First-principles data

Q: What does PBEsol on r2SCAN geometries give for Ta substituting for Hf in amorphous Hf<sub>41</sub>Si<sub>11</sub>N<sub>48</sub> (mean over sites) (remark: not checked against measurements; a learned potential made the glass; the electronic state varies in some hops; sites were chosen for an easy hop of the host's atom)?
A: The migration energy for exchange with a neighbouring Hf vacancy is 1.93 eV and the Q − Q<sub>self</sub> for the vacancy hop, with Hf as the self-diffusing atom (barrier difference less binding) is 0.26 eV.